Calculated properties

PBEsol run on Sn2Si4C5Ge in Pmm2 finished: volume = 13.4 Å^3/atom
PBEsol run on Sr2CaB6O12 in R-3, constrained to the Ba2CaB6O12 lattice finished: hole eff. mass (directional harmonic avg.) = 2.786 m_0, median of the optical transition energies = 10.61 eV
LDA run on rock-salt VN in Fm-3m, pressure: 8 GPa finished: D(E) averaged from about 0.2 eV below to about 0.2 eV above EF = 0.746 states/eV per atom, mean magnitude of the group velocity on the Fermi surface = 4.815 10⁵ m/s
LAK run on LaSnSbO6 in P-31m finished: CBM effective mass = 0.55 m_0
r²SCAN+rVV10 run on Sc2Si4O11 in P-1, at 3 GPa finished: volume = 13.6 Å^3/atom
r²SCAN+D3(BJ)-ATM run on Zr2TiS2Se4 in P3m1, -1% isotropic strain within the (0001) plane finished: E(ε) − E(0) = 2.322 meV/atom, average in-plane stress (tensile positive) = -1.482 GPa
MACE-MPA-0 (machine-learned potential) run on RbNa2Bi in Fm-3m finished: aggregate compressional wave velocity VP = 2.365 km s⁻¹, S-wave velocity of the polycrystalline material = 1.347 km s⁻¹, ΘD (elastic) = 138.4 K
TASK run on Al2GeS in I-42d finished: hole eff. mass (directional harmonic avg.) = 0.569 m_0, median of the optical transition energies = 5.245 eV